Calculated properties

Compound; Case; Method; Remark; Result
trivalent silicon center bonded to two Si and one Ge near the boundary between nitrided SiO2 and Si0.75Ge0.25(110) biaxially strained to match silicon; in the Si0.75Ge0.25, 1.0 Å away from interface 2; TASK; "one site in one model; the same calculation in HSE06 failed its lab check on Si and SiC"; trap energy ET − EV for the 0/-1 transition, with respect to the Si0.75Ge0.25 valence band 0.42 eV
interstitial H near the Si0.75Ge0.25/Si(001) interface, with the Si0.75Ge0.25 pseudomorphic; 4.1 Å into the Si from interface 1, bonded to 2 Si at charge +1, bonded to 1 Si at charge -1; HSE06; "one site in one model; its depth differs with its charge; this method missed its lab check"; "trap energy ET − EV for the +1/-1 transition, with respect to the Si0.75Ge0.25 valence band 0.52 eV; (+1/-1) charge transition level below the CBM of Si0.75Ge0.25 0.39 eV; energy of the +1/-1 charge transition level above the valence-band maximum of silicon 0.78 eV; separation of the Si conduction-band bottom from the +1/-1 charge-state transition level, E_CBM − ε 0.34 eV"
a Si dangling bond (backed by one Ge, one O and one Si) with added O near the interface of HfO2/SiO2 on Si0.75Ge0.25(001) strained to Si; 0.6 Å into the Si0.75Ge0.25 from interface 1, the upper (001) face of Si0.75Ge0.25 against SiO2; r²SCAN; "one site in one model; a metastable level in HSE06; a lower structure may be missing; the passivant also bonds to other atoms; the defect moves or rebonds away from this site; the same calculation in HSE06 missed its lab check"; trap energy ET − EV for the +1/0 transition, with respect to the Si0.75Ge0.25 valence band 0.54 eV